Calculations on Zn substituting for Ge in LaAuGe (space group P-6m2) (1 in 12) with r2SCAN+SOC yield a density of states within about 0.4 eV of the Fermi level of 0.564 states/eV per atom.